Computed values

According to SevenNet-l3i5 (machine-learned potential), Sc2ZrN3 (space group Immm) (under uniaxial strain of -0.5% in the [010] direction) has a lowest ω_opt(Γ) (< 0 if imaginary) of 168.0 cm⁻¹.

According to GFN1-xTB (tight binding), CoSi (space group Pnma) (biaxial ε∥ = +1.2%, (001) plane) (remark: doubtful: it relaxed to a cell whose proportions differ from the given one's by over 8%) has a lowest ω_opt(Γ) (< 0 if imaginary) of 112.3 cm⁻¹.

According to DFT (PBEsol), V5Mo2 (space group R-3m) has a lowest ω_opt(Γ) (< 0 if imaginary) of 170.2 cm⁻¹.

At the r2SCAN meta-GGA level, Li2SnO3 (space group Cmmm) (under uniaxial strain of +1.2% in the [100] direction) shows a lowest ω_opt(Γ) (< 0 if imaginary) of 252.7 cm⁻¹.